Computed values

interstitial O near the interface of monoclinic HfO2(001) on amorphous SiO2, 0.3 Å into the monoclinic HfO2 from interface 2, bonded to 2 O at charge +2, bonded to 2 Hf + 1 Si at charge -2 / HSE (remark: one site in one model; a metastable level; this method missed its lab check; includes rebonding) / vertical level above valence band of monoclinic HfO2 (charge -1 to -2): 4.33 eV / relaxation energy after the vertical transition (charge -1 to -2): 2.11 eV / vertical level above valence band of monoclinic HfO2 (charge -2 to -1): 0.70 eV / relaxation energy after the vertical transition (charge -2 to -1): 1.52 eV / mass-weighted displacement ΔQ between the charge states (-1/-2): 6.8 amu^½ Å